## tetragonal (P42/nmc) ZrO2 with La on 12.5% of the cation sites and compensating vacancies on 3.12% of the O sites, clamped to the polar phase's (111) plane at -2% biaxial strain, in its own lowest orientation, one quasi-random Zr28La4O62 cell
r2SCAN+rVV10 results
remark: this method missed its lab check; the tetragonal cell is distorted, and is tetragonal only on average
energy relative to the antipolar Pbca film: -51.4 meV per formula unit